Calculated properties

When C on B's site next to C on N's site in BN [F-43m] (charge +1, spin 1/2, about Cs symmetry, nucleus: B with 3 N at 1.55 to 1.59 Å and 1 C at 1.60 Å, 1.6 Å from the atom with the most spin, mean of 2 alike) is calculated with r2SCAN on HSE06 geometries (remark: in a test radical the isotropic part was over 25% off the all-electron value), the isotropic hyperfine parameter a for ¹¹B is -8.65 MHz and the axial part b of the boron-11 hyperfine tensor (where A∥ = a + 2b) is 2.20 MHz.